Simulation summary

HgCu2SiS3Se (Cm)
functional: DFT (PBEsol)
electron effective mass: 0.10 m0

In4Ag4Te3Se5 (P1)
functional: r2SCAN meta-GGA
electron effective mass: 0.07 m0

CdBa2P2 (Cmc21)
functional: DFT (PBEsol)
electron effective mass: 0.19 m0

HgBeS2 (I-42d)
functional: r2SCAN meta-GGA
electron effective mass: 0.24 m0

CrCu2S4 (I-42m)
functional: r2SCAN+rVV10
electron effective mass: 1.59 m0

TiRb2Br4I2 (C2/m)
functional: DFT (PBEsol)
remark: doubtful
electron effective mass: 1.60 m0

BaRa3F8 (Pm-3m)
functional: r2SCAN+D3(BJ)
electron effective mass: 0.46 m0

HgNa2F4 (C2/m)
functional: r2SCAN meta-GGA
electron effective mass: 0.73 m0

InAl3As2Sb2 (Cm)
functional: DFT (PBEsol)
electron effective mass: 0.10 m0

MnCa2Br6 (C2/m), 2D sheet, layer number N = 1
functional: HSE06 hybrid DFT
electron effective mass: 0.98 m0

RaPo (Fm-3m)
functional: r2SCAN+SOC
electron effective mass: 0.36 m0

Al2NP (Pmc21)
functional: HLE17
electron effective mass: 0.28 m0

Ag2CaGeS4 (I222)
functional: vdW-DF-C09
electron effective mass: 0.24 m0

ordered In0.4Ga0.6P (Imm2)
functional: HSE06 hybrid DFT
electron effective mass: 0.11 m0

Ca6S5 (C2/m)
functional: HISS
remark: doubtful
electron effective mass: 0.58 m0

Sc2C3N6 (R32)
functional: DFT (PBEsol)
remark: doubtful
electron effective mass: 0.91 m0

Zr3S5Te (R3)
functional: rev-vdW-DF2
electron effective mass: 0.57 m0

Al6N5As (P31m)
functional: DFT (PBEsol)
electron effective mass: 0.26 m0

ordered AlP0.4Sb0.6 (I-4m2)
functional: mBEEF
electron effective mass: 0.26 m0

OsRbCsO4 (I-4)
functional: OFR2
electron effective mass: 3.21 m0

Bi2CuK3Cs2 (R3m)
functional: DFT (PBEsol)
electron effective mass: 0.14 m0

ReTe2 (P-1), 2D sheet, layer count 2
functional: HSE06+D3
electron effective mass: 0.99 m0

YMn3AlGa3O12 (R-3)
functional: r2SCAN meta-GGA
remark: not the ground state; doubtful
electron effective mass: 7.29 m0

V2BiGaO8 (P-1)
functional: WC
electron effective mass: 2.05 m0